DFT results

B2CrW (space group I4_1md, No. 109), (110)-oriented surface, 6.4 Å thin film
functional: HSE06 hybrid DFT
electron work function: 4.9 eV

ordered LiAlSe0.5Te1.5 (space group C2, No. 5)
functional: DD-PBE0
calculated band gap: 3.3 eV

Al8Co3Cu2Ni2Pt (space group I4mm, No. 107)
functional: DFT (PBEsol)
formation enthalpy: -0.6 eV per atom

CdSb2Sn, (110) surface slab, roughly 14 angstroms thick
functional: DFT (PBEsol)
a-axis lattice constant: 7.929 Å
b: 7.929 Å
average nearest-neighbor distance: 2.791 Å
thickness t measured between outermost atomic centres: 12.46 Å

AlH6Pr (space group R-3m, No. 166)
functional: mTASK
magnetic moment: 0.2 μ_B/atom

Au4As4SeS3 (space group P1)
functional: SevenNet-l3i5 (machine-learned potential)
remark: doubtful: it includes the strain energy of another functional's geometry
ΔH_mix relative to AuAsS (Pca21) and AuAsSe (Pca21): 0.787 meV atom⁻¹

AuHf2Rh2 (space group P4/mbm, No. 127), (100)-oriented surface, 7.4 Å thin film
functional: DFT (PBEsol)
remark: doubtful
electronic DOS in a window of about ±0.2 eV centered on the Fermi energy: 0.668 states/eV per atom

BPd6SiSr2 (space group C2/m, No. 12), neutral point defect O_i, 30-site supercell
functional: BEEF-vdW
electronic DOS in a window of about ±0.4 eV centered on the Fermi energy: 0.376 states/eV per atom

AlB2-type ScZn2, neutral point defect Zn_Sc, in the scandium-rich limit, using a cell of 36 atoms
functional: DFT (PBEsol)
E_f: 2.0 eV

CaPd2Sb (space group Pnma, No. 62), point defect Ba_Ca, 1 out of 8
functional: SevenNet-l3i5 (machine-learned potential)
substitution energy E_sub: 0.2 eV

CrH6Sc2 (space group Fm-3m, No. 225)
functional: DFT (PBEsol)
K0: 112 GPa

AgSr2 (space group C2/m, No. 12), point defect Ba_Sr (3-fold site), 1 out of 24
functional: r2SCAN meta-GGA
substitution energy E_sub: 0.1 eV

Mn2S4Sn (space group Cmmm, No. 65), point defect P_S (5-fold site), 1 out of 16
functional: PET-OMat-S (machine-learned potential)
substitution energy E_sub: 1.0 eV

CaRhN (space group P4/mmm), (110) surface, 10.1 Å film
functional: r2SCAN+SOC
electronic DOS in a window of about ±0.2 eV centered on the Fermi energy: 0.381 states/eV per atom

ordered SnS0.5Se1.5 (space group P3m1, No. 156), point defect In_Sn (site 1 of 4), 1 out of 12
functional: rVV10
remark: doubtful: it relaxed to a cell whose proportions differ from the given one's by over 8%
substitution energy E_sub: 0.3 eV

Al5Ca2Ga2 (space group P4/mmm, No. 123)
functional: r2SCAN meta-GGA
a-axis lattice constant: 4.178 Å
lattice parameter c: 10.16 Å

CaAgF3 (space group R3c), neutral Cu interstitial, 30-atom cell, from the pure elements
functional: DFT (PBEsol)
E_f: 2.4 eV

Co3Rh2Ru2 (space group R3m, No. 160)
functional: vdW-DF2
electronic DOS in a window of about ±0.2 eV centered on the Fermi energy: 1.331 states/eV per atom
spin polarization near the Fermi level: -24.37 %
maximum spin magnetic moment on a single atom: 1.725 μ_B

La3BiIn4O12 (space group Pm)
functional: HSE06 hybrid DFT
average volume per atom: 14 Å^3/atom

cubic FeO4V2, point defect Al_Fe, 1 out of 4
functional: r2SCAN meta-GGA
electronic DOS in a window of about ±0.4 eV centered on the Fermi energy: 0.535 states/eV per atom
spin polarization near the Fermi level: 99.99 %
net magnetic moment of the simulation cell (spin only): 5 μ_B
maximum spin magnetic moment on a single atom: 3.585 μ_B

L12 FeNi3, point defect Sb_Ni, 1 out of 24
functional: r2SCAN meta-GGA
a-axis lattice constant: 3.548 Å
⟨dNN⟩ (dopant site, 12-fold coordination): 2.594 Å
relative variation of the volume per atom: 2.947 %

ordered Sn0.2Ge0.8 (space group Cm, No. 8), neutral point defect V_Ge (site 8 of 8), 30-site supercell
functional: DFT (PBEsol)
electronic DOS in a window of about ±0.4 eV centered on the Fermi energy: 0.240 states/eV per atom

CaNiSb2 (space group P4/nmm), (100) surface, 8.6 Å film
functional: r2SCAN+rVV10
remark: doubtful
electronic DOS in a window of about ±0.2 eV centered on the Fermi energy: 0.331 states/eV per atom

OZn (space group P3m1, No. 156), neutral point defect V_Zn (site 1 of 6), 36-site supercell
functional: DFT (PBEsol)
remark: doubtful: the moment doesn't fit the electron count, so bands are partly filled on this k-mesh
net magnetic moment of the simulation cell (spin only): 0.989 μ_B
maximum spin magnetic moment on a single atom: 0.257 μ_B

Ru2Rh3Pt4 (space group C2/m), (100) surface, 10.9 Å film
functional: optB88-vdW
electronic DOS in a window of about ±0.2 eV centered on the Fermi energy: 1.489 states/eV per atom

MnO2, (001) film, about 10 Å thick
functional: BEEF-vdW
remark: not the ground state
maximum spin magnetic moment on a single atom: 2.824 μ_B

alpha-Ti (space group P63/mmc), Au substituting for Ti, 1 in 36
functional: r2SCAN+rVV10
substitution energy E_sub: -0.8 eV

HfZr2NbN4 (space group R3m), (11-20) surface, 7.9 Å film
functional: HSE06 hybrid DFT
calculated band gap: 0.0 eV

chalcopyrite AgAlTe2, point defect Ga_Ag, 1 out of 8
functional: HSE06 hybrid DFT
a-axis lattice constant: 6.466 Å
lattice parameter c: 12.03 Å
⟨dNN⟩ (dopant site, 4-fold coordination): 3.011 Å
relative variation of the volume per atom: 1.969 %

Br6CdK4 (space group R-3c, No. 167), neutral point defect V_K (6-fold site), pure-element reservoirs, 44-atom supercell
functional: HSE06 hybrid DFT
remark: doubtful: it includes the strain energy of another functional's geometry
E_f: 5.1 eV

Ag2Au5In3 (space group C2/c, No. 15), (001)-oriented surface, 7.7 Å thin film
functional: HSE06 hybrid DFT
electronic DOS in a window of about ±0.2 eV centered on the Fermi energy: 0.309 states/eV per atom

ordered Mg0.5Zn1.5LaIn2 (space group P-4m2, No. 115), neutral point defect V_In (site 1 of 3), 30-site supercell
functional: DFT (PBEsol)
electronic DOS in a window of about ±0.4 eV centered on the Fermi energy: 0.422 states/eV per atom